At the GFN1-xTB (tight binding) level, NaAg3I4 (space group P-43m) (-1.5% biaxial strain in the (001) plane) shows a mean atomic volume of 36.6 Å3/atom.